{"compound": "alpha-quartz silicon dioxide", "space_group": "P3_221, #154", "system": "Ag on the Si site, charge 0, spin 1/2, about C2 symmetry", "method": "HSE", "remark": "HSE06, which gave the structure, may spread the hole too far", "sum of Ag atomic spin populations [electrons]": 0.10, "sum of O atomic spin populations [electrons]": 0.89, "sum of Si atomic spin populations [electrons]": 0.01}
{"compound": "silicon", "system": "H–Ag defect pair (H_i–Ag_Si), charge -1, spin 1/2, about Cs symmetry", "method": "r2SCAN on HSE06 geometries", "remark": "not fully relaxed", "sum of Ag atomic spin populations [electrons]": 0.15, "sum of H atomic spin populations [electrons]": 0.02, "sum of Si atomic spin populations [electrons]": 0.83}